DFT results

According to r2SCAN with independent particles and HSE06's gap, at 589 nm, Ti9SnO20 in C2/m, #12 has an optical birefringence at λ = 589 nm (provided ħω is below the direct bandgap) of 0.204 and a refractive index n at 589 nm (below the direct band gap) of 2.47.